Computed values

Si<sub>3</sub>W<sub>5</sub> (#140), W<sub>5</sub>Si<sub>3</sub>-type, (110)[1-11] shear, other stress components relaxed by r²SCAN => linear-elastic shear modulus 144 GPa
Al<sub>3</sub>Ta (#139), tI8 D0₂₂, shear loading on (110) toward [1-11], all other stresses relaxed by r²SCAN => linear-elastic shear modulus 105 GPa